Simulation summary

La3Mo14O30 (P-1) by r2SCAN meta-GGA -> rigidity modulus 109 GPa, tensile modulus 280 GPa
φ-AgIn2 (I4/mcm) by r2SCAN meta-GGA -> rigidity modulus 19 GPa, tensile modulus 51 GPa